Calculated properties

Within DFT-r2SCAN, YTc3B2 in No. 191 is found to have a formation energy from the elements of -0.3 eV per atom.
BaLa4Ti4O15 in P-3c1 was studied in DFT-r2SCAN (remark: without LO-TO splitting), where its highest-frequency Γ mode without LO–TO splitting equals 765 1/cm.
Within DFT-PBEsol, CuAu-type NaBi is found to have a ρ(300 K) of 24 micro-ohm cm.
Within DFT-r2SCAN, LiFeSi in P21/m is found to have a ρ_calc of 3.71 g/cm3, a crystal binding energy relative to isolated atoms of 3.77 eV per atom and a N(E_F) of 0.429 per eV per atom.
Within r2SCAN+rVV10, NaAgSe in No. 129 is found to have a volume of 21 Å³/atom.
Within DFT-r2SCAN, Zr2Se3 in C2/m is found to have a photon-energy span of the hyperbolic band of 0.00 eV, a C* of 8, a CIELAB L* of 55, an a* of 8, a b* value of -3 and a lowest of the three principal plasma energies of 2.97 eV.
Within r2SCAN+rVV10, Hg3I in No. 189 is found to have a photon-energy span of the hyperbolic band of 0.27 eV, a C* of 7, a CIELAB L* of 79, an a* of -2, a b* value of 6 and a lowest of the three principal plasma energies of 2.52 eV.
Within DFT-r2SCAN, Ir2BeAl in No. 225 is found to have a minimum over directions of the r2SCAN phonon-limited resistivity ρ at 300 K of 2.37 micro-ohm cm, a ratio of the largest to the smallest principal resistivity calculated with r2SCAN of 1, a phonon-limited resistivity at 77 K from the Ziman formula (r2SCAN) of 0.30 micro-ohm cm, a temperature coefficient of resistivity (TCR) due to electron-phonon scattering at 300 K, calculated with r2SCAN of 0.40 % per K, a Drude momentum relaxation time at T = 300 K calculated with r²SCAN of 34.2 fs and a plasma energy ħω_p (r2SCAN) of 7.76 eV.
Within DFT-r2SCAN, CaMgPt in No. 62 is found to have a lowest plasma frequency ω_p along any direction of 4.11 eV, a largest plasma energy ħω_p along any direction of 4.48 eV, a v_F (rms) of 6.77 10⁵ m/s, a resistivity × mean free path (ρλ) of 19.2 10⁻¹⁶ Ω m², a resistivity–mean free path product along the most favorable axis of 17.0 10⁻¹⁶ Ω m² and a ρλ figure of merit along the least favorable axis of 21.0 10⁻¹⁶ Ω m².
HfCl2F2 in No. 13 was studied in rev-vdW-DF2, where its magnetic moment equals 0.0 μ_B/atom.
In2Sn2Te3 in No. 166 was studied in r2SCAN+rVV10, where its ρ_calc equals 6.44 g/cm3, its crystal binding energy relative to isolated atoms equals 3.10 eV per atom and its N(E_F) equals 0.097 per eV per atom.
IrCuSnSb in No. 156 was studied in DFT-r2SCAN, where its ρ_calc equals 10.64 g/cm3, its crystal binding energy relative to isolated atoms equals 4.36 eV per atom and its N(E_F) equals 0.393 per eV per atom.
Within DFT-r2SCAN, BaSnGe3 in I4mm is found to have a volume of 26 Å³/atom.
Within rev-vdW-DF2, Zr3I2Br4 in No. 8 is found to have a magnetic moment of 0.0 μ_B/atom.
Within r2SCAN+rVV10, LiSmSe2 in No. 156 is found to have a ρ_calc of 5.00 g/cm3 and a formation energy ΔE_cp relative to the most competing phases of 30 meV atom⁻¹.
Within r2SCAN+rVV10, Na2PbCl6 in No. 162 is found to have a formation energy from the elements of -1.4 eV per atom.